At the r2SCAN+rVV10 level, ordered Cs2RbSb0.5As0.5 [P-6m2] shows a number of electrons in occupied 5p states per Sb atom of 4.8, a centre of gravity of the occupied Sb 5p states with respect to the top of the valence band of -0.48 eV, a number of electrons in occupied 4s states per As atom of 1.8, a centre of gravity of the occupied As 4s states with respect to the top of the valence band of -8.37 eV, a number of electrons in occupied 4p states per As atom of 4.7 and a centre of gravity of the occupied As 4p states with respect to the top of the valence band of -0.34 eV.

According to HSE06 hybrid DFT, PtScF6 [P-1] has a largest magnitude of the magnetisation integrated over one Pt-centred atomic sphere of 0.57 μ_B.